DFT results

When Mn8Co10NiPd in I4/mmm, no. 139 (ε_biax = +2.4% in the (001) plane) is calculated with PET-OMat-S (machine-learned potential), the volume is 11.9 Å³/atom.

When Sc5Co4Sb in P4/mmm is calculated with HSE06 (remark: doubtful: it relaxed to a cell whose proportions differ from the given one's by over 8%), the volume is 17.9 Å³/atom.